First-principles data

We ran SevenNet-l3i5 (machine-learned potential) on KAg2Cl3 (Immm) and found that its Voigt–Reuss–Hill shear modulus is 6.55 GPa, its VRH Young's modulus is 18.02 GPa, its Voigt-Reuss-Hill Poisson ratio ν_VRH is 0.375, its longitudinal wave velocity of the polycrystalline aggregate is 2.960 km s⁻¹, its polycrystalline transverse sound velocity is 1.325 km s⁻¹ and its Debye temperature from elastic constants is 148.7 K.
We ran PBEsol on orthorhombic YIn2GaN4 (Pmm2) and found that its Voigt–Reuss–Hill shear modulus is 45.99 GPa, its VRH Young's modulus is 123.9 GPa, its Voigt-Reuss-Hill Poisson ratio ν_VRH is 0.347, its longitudinal wave velocity of the polycrystalline aggregate is 5.626 km s⁻¹ and its polycrystalline transverse sound velocity is 2.723 km s⁻¹.
We ran GFN1-xTB (tight binding) on Cu8Al (I4/mmm) and found that its Voigt–Reuss–Hill shear modulus is 10.39 GPa, its VRH Young's modulus is 29.44 GPa, its C11 is 69.95 GPa, its C12 is 52.28 GPa, its C13 is 55.33 GPa and its C33 is 66.87 GPa.
We ran MACE-MPA-0 (machine-learned potential) on monoclinic BaSrBi2O2S3 (Cm) and found that its Voigt–Reuss–Hill shear modulus is 16.90 GPa, its VRH Young's modulus is 43.01 GPa, its Voigt-Reuss-Hill Poisson ratio ν_VRH is 0.272, its longitudinal wave velocity of the polycrystalline aggregate is 3.064 km s⁻¹, its polycrystalline transverse sound velocity is 1.713 km s⁻¹ and its Debye temperature from elastic constants is 194.9 K.
When monoclinic YNbO4 (P2/c) is calculated with PET-OMAD-S (machine-learned potential), the Voigt–Reuss–Hill shear modulus is 66.93 GPa, the VRH Young's modulus is 175.5 GPa, the highest Gamma-point phonon wavenumber of the calculated cell is 783.1 cm⁻¹, the Voigt-Reuss-Hill Poisson ratio ν_VRH is 0.311, the longitudinal wave velocity of the polycrystalline aggregate is 6.574 km s⁻¹ and the polycrystalline transverse sound velocity is 3.441 km s⁻¹.
We ran PBEsol on KCdPO4 (I-4) and found that its Voigt–Reuss–Hill shear modulus is 10.05 GPa, its VRH Young's modulus is 28.17 GPa, its C11 is 75.48 GPa, its C12 is 36.71 GPa and its C13 is 39.43 GPa.
When monoclinic Na2LiTl2Br5 (C2/m) is calculated with PET-MAD-S 1.6 (machine-learned potential), the Voigt–Reuss–Hill shear modulus is 8.36 GPa, the VRH Young's modulus is 21.96 GPa, the highest Gamma-point phonon wavenumber of the calculated cell is 213.3 cm⁻¹, the Voigt-Reuss-Hill Poisson ratio ν_VRH is 0.314, the longitudinal wave velocity of the polycrystalline aggregate is 2.534 km s⁻¹ and the polycrystalline transverse sound velocity is 1.321 km s⁻¹.
We ran MACE-MPA-0 (machine-learned potential) on rhombohedral NaSr2InI6 (R3) and found that its Voigt–Reuss–Hill shear modulus is 4.92 GPa, its VRH Young's modulus is 13.26 GPa, its C11 is 19.45 GPa, its C12 is 11.52 GPa, its C13 is 11.94 GPa and its C33 is 20.52 GPa.